Simulation summary

With r²SCAN, initial state alone, we obtain for Mg2PtSi (P63/mmc) (element: Pt) a mean initial-state estimate of the Pt 4f7/2 binding energy of 72.33 eV and a range of the initial-state estimates of Pt 4f7/2 over the sites of 0.00 eV.